Simulation summary

We ran r2SCAN on an O vacancy in a stack of monoclinic ZrO2(010) between TiN(001) electrodes (4.6 Å from the electrode's outer plane at interface 1, in the monoclinic ZrO2, at a site bonded to 3 Zr, 9.2×10¹³ per cm²) (remark: one site in one model; includes another atom's leaving its site; the charge is unsure) and found that its charge state at the electrode's Fermi level is 1 e. We ran r2SCAN on substitutional N at the O site in an amorphous HfO2 stack between W(110) electrodes with 6.2 extra O/nm² (within the amorphous HfO2 layer, d = 9.4 Å from the electrode's outermost plane, interface 1, 4 Hf neighbours, 8.8×10¹³ cm^-2) (remark: one site in one model) and found that its charge state at the electrode's Fermi level is -1 e, its number of Bader electrons that the electrode gains from the defect is -0.37, its Bader charge of the N atom is -1.76 e and its length of the N atom's shortest bond, to Hf is 2.04 Å. We ran HSE06 on La on Hf's site in a stack of monoclinic HfO2(010) between Mo(110) electrodes with 5.6 more O per nm² (5.3 Å from the electrode's outer plane at interface 1, in the monoclinic HfO2, at a site bonded to 7 O, 9.4×10¹³ per cm²) (remark: one site in one model) and found that its charge state at the electrode's Fermi level is -1 e, its number of Bader electrons that the electrode gains from the defect is -0.41, its length of the La atom's shortest bond, to O is 2.24 Å and its Bader charge of the La atom is 2.18 e. We ran r2SCAN on a vacancy on an O site in a stack of amorphous HfO2 with TiN(001) electrodes on both sides (within the amorphous HfO2 layer, d = 6.2 Å from the electrode's outermost plane, interface 1, 3 Hf neighbours, 8.6×10¹³ cm^-2) (remark: one site in one model) and found that its charge state at the electrode's Fermi level is 2 e, its number of Bader electrons that the electrode gains from the defect is 0.85 and its shortest distance across the vacancy, Hf-Hf is 3.14 Å.